Calculated properties

Q: What does HSEsol+SOC give for K4Li4SeSTe2 (I4mm)?
A: The calculated band gap is 3.06 eV.